- BaSb2Te4 in Cmcm: r2SCAN+rVV10 density 5.96 g/cm³, energy above competing phases 67 meV/atom, cohesive energy 3.16 eV/atom
- Li6CdGe3Te2Se4S4 in C2: r2SCAN energy of formation -0.90 eV/atom
- MgRu8Ga23 in Cm: r2SCAN energy of formation -0.31 eV/atom
- InNbBO3N in P3: r2SCAN shear modulus 22 GPa, Young's modulus 56 GPa
- Fe14BeZn in P4/mmm: r2SCAN net moment 2.28 μB/atom
- Ti4WC5(001) surface in I4/m, slab: large: BEEF-vdW, on RPBE's structures adsorption energy of H by BEEF-vdW -0.09 eV
- ordered Sr0.5Ca0.5O2 in P2/c: HSE06 calculated band gap 5.31 eV
- Cm2MoO6 in C2/c: r2SCAN+U bulk modulus 110 GPa
- Fe6CoAl in P4/mmm: r2SCAN shear modulus 90 GPa, Young's modulus 231 GPa
- calcium scandium silicate garnet: HSE06 calculated least direct gap 6.04 eV
- SrB6C15N3 in P-6: r2SCAN density 1.91 g/cm³, energy above competing phases 90 meV/atom, cohesive energy 7.04 eV/atom, states at Fermi level 0.14 per eV per atom
- ordered Mg0.25Zn0.75AlBO4 in Pm: r2SCAN net moment 0.00 μB/atom
- Mn10AlSi9N20 in I-4: r2SCAN density 4.35 g/cm³, energy above competing phases 22 meV/atom, cohesive energy 5.37 eV/atom, states at Fermi level 0.23 per eV per atom
- ordered In0.75Ga0.25Sb(100) surface in P-43m: the study of adsorption in HSE06 (starting from r2SCAN+rVV10's structures) adsorption energy of O by HSE06 1.08 eV, adsorption energy of S by HSE06 -0.04 eV, adsorption energy of O less that of S by HSE06 1.12 eV
- BaI2 (barium diiodide) in Pnnm: HSE06 energy of formation -1.99 eV/atom; vs measured: BaI2 (PbCl2 type, Pnma): formation enthalpy = -144 kcal/mol (298 K)
- Na4Sn3GeP4 in P3m1, (11-20) surface: r2SCAN+rVV10 surface energy 0.75 J/m2
- FePt2 in I4/mmm: r2SCAN net moment 1.30 μB/atom
- Cu3Sc4O8(20-25) surface in R-3m: r2SCAN surface energy 1.04 J/m2
- K2W2O7 (dipotassium ditungstate) in P21/c: DD-r2SCANH with spin-orbit coupling excess of the least direct gap over the band gap by DD-r2SCANH 0.63 eV
- CoAlO3(01-12) surface in R-3, spin polarization neglected: r2SCAN ionization energy 5.74 eV
- Y2GeWO8 in I-4m2: r2SCAN density 5.64 g/cm³, energy above competing phases 78 meV/atom, cohesive energy 6.46 eV/atom
- ordered Mg0.5Zn0.5Te in R3m: r2SCAN+rVV10 bulk modulus 44 GPa
- AgCu2O4 in P21: r2SCAN net moment 0.00 μB/atom
- ordered SrZr0.5Ti0.5N2 in P4mm: the study of doping limits (r2SCAN, against HSE06's band edges) p-type doping limit above the valence-band top 0.32 eV, n-type doping limit below the conduction-band bottom -0.96 eV